{"formula": "CoAl5", "sg": "P-62m", "xc": "WC", "density of states within about 0.2 eV of the Fermi energy [states/eV per atom]": 0.675}
{"formula": "Li2AgF3", "sg": "P-3m1", "case": "at 6 GPa", "xc": "HSE", "CBM effective mass [m_e]": 1.18}